Calculated properties

## MgCdZnO3 (space group C2/m)
PBEsol+U results
theoretical widest gap in the density of states around E$_{F}$: 0.870 eV
theoretical E$_{gap}$ (HOMO-LUMO): 0.870 eV